{"compound": "In₂CdSe₄", "space_group": "Aem2", "system": "constrained to the ZnIn₂Se₄ lattice", "method": "PBE", "conduction-band effective mass [mₑ]": 0.09, "experiment": "unstrained In2CdSe4 (phase not stated): electron mass 0.15 m_e (approximate, thermoelectric power)"}
{"compound": "SnSi4Ge5", "space_group": "I-4", "system": "-1% uniaxial strain along [001]", "method": "optB86b-vdW", "conduction-band effective mass [mₑ]": 0.27}
{"compound": "Ti₂SnCaO₆", "space_group": "Amm2", "method": "PBE", "theoretical density [g cm⁻³]": 4.378, "mean nearest-neighbor separation [angstrom]": 1.958, "lattice parameter a [angstrom]": 3.731, "b-axis length [angstrom]": 7.570, "cell length c [angstrom]": 9.414, "average nearest-neighbor distance at the 4-coordinate Sn site [angstrom]": 2.278}
{"compound": "Sc₅SbSe₉", "system": "2D sheet", "method": "PBEsol", "formation energy from the elements [eV atom⁻¹]": -1.42}
{"compound": "Ge₃N₂O₃", "space_group": "Cmc2₁", "method": "SCAN", "calculated direct band gap [eV]": 1.735}
{"compound": "ordered Si₀.₅Ge₀.₅", "space_group": "Pmma", "system": "+2.4% (100) biaxial strain", "method": "GFN1-xTB (tight binding)", "lowest zone-centre optic mode frequency (negative when imaginary) [cm^-1]": 88.78}
{"compound": "Ge₂Ga₂Te₅", "space_group": "P3̄m1", "method": "rev-vdW-DF2", "lattice parameter a [angstrom]": 4.121, "cell length c [angstrom]": 16.62, "theoretical density [g cm⁻³]": 6.269, "mean nearest-neighbor separation [angstrom]": 2.841}
{"compound": "Ni₃CoGe₂Si₂", "space_group": "Pm", "method": "PBEsol", "remark": "without LO-TO splitting", "highest phonon wavenumber at q = 0 (without LO–TO splitting) [cm^-1]": 409}